| Crystal | Symmetry | Case | Method | Specific surface energy [J/m^2] |
|---|---|---|---|---|
| Zn5S3Te2 | C2 | (100) surface, 17.8 Å film | SevenNet-0 (machine-learned potential) | 0.52 |